DFT results

Compound; Space group; Case; Functional; Remark; Result
Cd6TiO8; Fm-3m, no. 225; P = 6 GPa; LC-ωPBE; -; calculated minimum direct band gap 7.048 eV
PuSe2; P4/nmm; +1% biaxial strain in the (001) plane; DFT-PBEsol; -; "average DOS within approximately ±0.2 eV of the Fermi level 2.113 states/eV per atom; degree of spin polarisation around E_F 92.78 %; maximum atom-resolved spin moment 4.777 μB; strain energy 2.462 meV per atom; mean in-plane stress (negative in compression) 1.747 GPa"
Na2La2SbCl5; I4/mmm; at 1 GPa; revPBE0; -; calculated energy band gap 1.03 eV
Zr4S5Se2Te; P3m1, no. 156; P = 8 GPa; r²SCAN+D3(BJ); -; V/N 20.9 Å³/atom
HfTaGe; P4/nmm, no. 129; -; DFT-r2SCAN; -; "a-axis lattice constant 3.828 Å; lattice parameter c 7.446 Å; density 13.15 g/cc; average nearest-neighbor distance ⟨d_NN⟩ 2.742 Å"
Ge3Bi6SbAs2; C2/m, no. 12; -; vdW-DF2; -; V/N 31.9 Å³/atom
Mg4SSe3; Amm2, no. 38; -; DFT-HSE06; -; "calculated minimum direct band gap 3.667 eV; hole effective mass m_h* harmonically averaged over directions 0.570 mₑ"
HfVSe2Te2; Cm; -; rVV10; without LO-TO splitting; highest optical phonon frequency at Γ 232 cm⁻¹
BaSb; P63/mmc, no. 194; -; optPBE-vdW; -; enthalpy of formation -1.02 eV/atom
Be4MgTe5; I-4m2, no. 119; -; DFT-HSE06; doubtful; electron effective mass 0.36 mₑ
Pb5CdSe3S3; P4/mmm, no. 123; -; MN15; doubtful; calculated minimum direct band gap 1.893 eV
Ba2FeF6; I4/mmm, no. 139; spin-restricted; vdW-DF-cx; -; average DOS within approximately ±0.4 eV of the Fermi level 0.720 states/eV per atom
Y3Co2In3; P-62m, no. 189; -; DFT-PBEsol; -; enthalpy of formation -0.36 eV/atom
Ta3FeCo7Sn; R3m, no. 160; P = 12 GPa; MACE-MPA-0 (machine-learned potential); -; V/N 12.3 Å³/atom
molybdenum trioxide-II; -; -1.5% biaxial (001) strain at constant perpendicular cell length; DFT (LDA); -; "strain energy 6.453 meV per atom; mean in-plane stress (negative in compression) -6.085 GPa"
orthorhombic LaTiO3; Pnma; +2.25% shear strain between [010] and [001]; PBEsol+DMFT; -; "maximum long-time d-shell magnetic moment in the paramagnetic phase 0.466 μB; maximum equal-time d-shell moment 1.353 μB; effective mass enhancement 1.876"
C2H6Mg; P21/c, no. 14; -; rVV10; -; "density 1.174 g/cc; average nearest-neighbor distance ⟨d_NN⟩ 1.223 Å; a-axis lattice constant 6.821 Å; unit-cell edge length b 7.542 Å; lattice parameter c 6.575 Å; angle β between the conventional lattice vectors a and c 114.6 degrees"
gamma-germanium nitride; -; -; PBEsol+D3; -; electron effective mass 0.39 mₑ
HfMnIr2Co2Ga2; P-4m2; -; PET-OMat-S (machine-learned potential); -; enthalpy of formation -0.48 eV/atom
C4H8CuN2O4; P21/c, no. 14; P = 4 GPa; r²SCAN+D3(BJ); -; net magnetization 0.05 Bohr magnetons per atom
Ni2InCuSn4; P-3m1, no. 164; -; DFT-r2SCAN; -; V/N 19.8 Å³/atom
MgCoIrSn; F-43m, no. 216; ε_biax = -1.5% in the (110) plane; revTPSS; -; net magnetization 0.12 Bohr magnetons per atom
TaW6Ti; P4/mmm; -; DFT-HSE06; -; "elastic stiffness constant C33 428.3 GPa; elastic stiffness constant C44 74.23 GPa; Poisson's ratio (Voigt–Reuss–Hill average) 0.357; speed of sound (longitudinal, polycrystalline) 4.832 km/s; transverse sound velocity v_t of the polycrystalline aggregate 2.279 km/s; θ_D^el 303.4 K"
Na2PdI6; R-3, no. 148; -; r²SCAN-L; doubtful: it includes the strain energy of another functional's geometry; enthalpy of formation -0.86 eV/atom